First-principles data

Ag2Cl3N [No. 12]
functional: r²SCAN+rVV10 shifted to the HSE06 gap
real part of the complex refractive index at 589 nm: 0.80

AgBr6Se2 [No. 2]
functional: r²SCAN+rVV10 shifted to the HSE06 gap
real part of the complex refractive index at 589 nm: 1.77